Computed values

formula; symmetry; method; minimum optical phonon frequency ω_min at the Γ point (imaginary modes negative) [cm^-1]
AgPtCu4; F-43m, cubic; EAM (force field); 38.12
B19 MoPt; -; SevenNet-l3i5 (machine-learned potential); 48.06